Calculated properties

Calculations on tricarbonyl(trimethylenemethane)ruthenium adsorbed on a full inhibitor layer of 1,3-diisopropylimidazol-2-ylidene (bound by IiPr → C9H15N2* + ½ H2; 1.9 per nm²) on clean Ru(0001) (A = 1.57 nm² per cell) with transition-state theory on optB88-vdW//r2SCAN+rVV10 (remark: not checked against measurements; with estimated vibrations) yield a 150 °C rate constant for desorption as the intact molecule, as log10(k/s⁻¹) of 11.9 and a 250 °C rate constant for desorption as the intact molecule, as log10(k/s⁻¹) of 13.0.

Calculations on the reaction O-[C5H13O2Si]* + MoCl5 → O-MoCl4* + [C5H13O2Si]Cl* at a full inhibitor layer of trimethoxy(propyl)silane (bound by Si(nPr)(OMe)3 + H* → SiC5H13O2* + CH4O; 2.3 per nm²), less one molecule per cell, on hydroxylated monoclinic ZrO2(-111), with 4.5 bridging OH per nm² (1.33 nm² cell, gas at 10 Pa) with transition-state theory on r2SCAN+rVV10 (remark: not checked against measurements; an unconfirmed saddle; other bonds change too; the product can fall back, so it assumes a further step that takes 1 s; with estimated vibrations) yield a log10(net TOF / s⁻¹) at 250 °C, without competing reactions of 4.0, a log10(net TOF / s⁻¹) at 400 °C, without competing reactions of 3.6 and a log10(net TOF / s⁻¹) at 550 °C, without competing reactions of 1.0.

With HSE06-D3(BJ)//r2SCAN+rVV10, we obtain for the reaction CCTBA → Co2(CO)5(C6H10)* + CO (CCTBA = dicobalt hexacarbonyl tert-butylacetylene) on a-Si3N4 with 4.3 NH2/nm² and 4.3 NH/nm² (A = 1.16 nm² per cell) (remark: r2SCAN+rVV10 missed its lab check on barriers; a lower, reacted state exists; its edge-sharing tetrahedra may be unusually reactive; its electronic state is in doubt; one patch of a glass that a learned potential made; the adsorbed and transition states count from slightly different forms of the surface; the reference surface relaxed to a lower form; the slab has a lower form) an ETS − EIS, with the adsorbed state as initial state (IS) of 1.34 eV.

With r2SCAN+rVV10, we obtain for the reaction Mo(cht)(CO)3 → Mo(cht)(CO)2* + CO (Mo(cht)(CO)3 = tricarbonyl(cycloheptatriene)molybdenum) on OH-terminated a-WO3 (4.1 OH/nm²) as a model for tungsten native oxide (A = 1.46 nm² per cell) (remark: one patch of a glass that a learned potential made) a Mo-O distance of the bond formed in the reaction, in the product geometry of 2.20 Å.

Calculations on dicarbonyl(cyclopentadienyl)(ethyl)ruthenium adsorbed on clean Co(0001) (A = 0.84 nm² per cell) with r2SCAN+rVV10 yield an adsorption energy for molecular (undissociated) adsorption, negative if favorable of -2.29 eV.

Calculations on the reaction O-H* + Ru(EtCp)2 → O-Ru(EtCp)* + EtCpH (Ru(EtCp)2 = bis(ethylcyclopentadienyl)ruthenium) at a full inhibitor layer of 2,2,6,6-tetramethyl-3,5-heptanedione (enol) (bound by Hthd + OH* → C11H19O2* + H2O; 1.4 per nm²), less one molecule per cell, on a-SiO2 slab with 4.1 surface OH per nm² (lateral cell area 1.45 nm², under 10 Pa of gas) with transition-state theory on r2SCAN+rVV10 (remark: not checked against measurements; one patch of a glass that a learned potential made; the slab has a lower form; with estimated vibrations) yield a log10 of the prefactor of desorption of the gaseous product in s⁻¹ at 250 °C of 18.3.

Calculations on the reaction HfCl4 → HfCl3* + Cl* at a full inhibitor layer of CF3C2H4SH (bound by CF3C2H4SH + OH* → C3H4SF3* + H2O; 3.3 per nm²) on a-HfO2 slab with 6.7 surface OH per nm² (lateral cell area 1.19 nm², under 10 Pa of gas) with transition-state theory on rev-vdW-DF2//r2SCAN+rVV10 (remark: not checked against measurements; from a constrained structure, not a true saddle; one patch of a glass that a learned potential made; the product can fall back, so it assumes a further step that takes 1 s; the top may be a constrained point on the way into the layer; with estimated vibrations) yield a log10(net TOF / s⁻¹) at 150 °C, without competing reactions of -10.4, a log10(net TOF / s⁻¹) at 250 °C, without competing reactions of -11.0 and a log10(net TOF / s⁻¹) at 350 °C, without competing reactions of -11.4.

With transition-state theory on optB88-vdW//r2SCAN+rVV10, we obtain for pentakis(dimethylamido)tantalum adsorbed on clean c-TaN(100), distorted (A = 1.54 nm² per cell) (remark: not checked against measurements; its electronic state is in doubt; the adsorbed molecule has a nearly broken bond; the ideal slab's distortion is peculiar to this cell) a molecular desorption activation energy from the local Arrhenius slope at 250 °C of 2.37 eV, a 150 °C rate constant for desorption as the intact molecule, as log10(k/s⁻¹) of -6.0, a 250 °C rate constant for desorption as the intact molecule, as log10(k/s⁻¹) of -0.6, a 350 °C rate constant for desorption as the intact molecule, as log10(k/s⁻¹) of 3.0 and a 450 °C rate constant for desorption as the intact molecule, as log10(k/s⁻¹) of 5.7.

Calculations on the reaction [C2H5S]* + HfCl4 → Cl* + [C2H5S]HfCl3 at a full inhibitor layer of diethyl disulfide (bound by Et2S2 → 2 C2H5S*; 2.7 per nm²) on clean Cu(111) (A = 1.48 nm² per cell) with r2SCAN+rVV10 (remark: not checked against measurements; from a constrained structure, not a true saddle; the products lie above the transition state; the top may be a constrained point on the way into the layer) yield an ETS − E(separated reactants) of -0.48 eV.

Calculations on the reaction Ru(tmm)(CO)3 → C7H5O3Ru* + H* (by C-H scission; Ru(tmm)(CO)3 = tricarbonyl(trimethylenemethane)ruthenium) on clean Rh(111) (A = 0.99 nm² per cell) with r2SCAN+rVV10 (remark: other bonds change too; r2SCAN+rVV10's magnetism here may be an artefact) yield a C–H separation at the saddle point for the bond that breaks of 1.59 Å, a lower bound on ν_imag of the transition state of 786 cm^-1 and a zero-point energy correction to the transition-state energy relative to the separated reactants of -0.21 eV.

Calculations on the reaction Mo(cht)(CO)3 → Mo(cht)(CO)2* + CO* (Mo(cht)(CO)3 = tricarbonyl(cycloheptatriene)molybdenum) at a full inhibitor layer of pyridine (bound by pyridine → C5H4N* + ½ H2; 4.7 per nm²) on bare W(110) (1.48 nm² cell, gas at 10 Pa) with transition-state theory on optB88-vdW//r2SCAN+rVV10 (remark: not checked against measurements; a higher saddle may lie on the way; the inhibitors move aside, over an unknown barrier; with estimated vibrations) yield an Ea(from adsorbed state, 250 °C) in the Arrhenius rate law of 2.97 eV, a log10 k_fwd (k_fwd in s⁻¹, adsorbed reactant) at 250 °C of -18.9, a log10 of the rate constant of the reverse reaction in s⁻¹ at 250 °C of -9.0 and a log10 of the reactive sticking coefficient at 250 °C of -30.7.

Calculations on the reaction Si-H* + Hf(NEtMe)4 → Si-Hf(NEtMe)3* + HNEtMe (Hf(NEtMe)4 = tetrakis(ethylmethylamido)hafnium) on Si(100)-(2×1) surface with one OH and one H per dimer and all OH groups aligned on one side of the row (A = 1.18 nm² per cell) with r2SCAN+rVV10 yield a Hf-Si distance of the bond formed in the reaction, in the product geometry of 2.84 Å.